First-principles data

Formula	System	Functional	Remark	Bond length Mo-H [Å]	Bond length Mo-O [Å]	Shortest bond length Mo-Mo [Å]	Longest bond length Mo-Mo [Å]	Bond length Mo-C (to the adsorbate) [Å]
Mo(110)-(2×1) with 0.5 ML of O in threefold hollow sites	surface Mo atom (bonded to H, O and 10 Mo, and to C of the adsorbate; 1.1 Å below the adsorbate-free surface's top heavy atom) beside reacted imidazole (split into C3H3N2 (on Mo) and H (on Mo)), coverage 0.89 per nm²	r2SCAN+rVV10	other products may be lower	1.84	2.15	2.64	3.24	2.13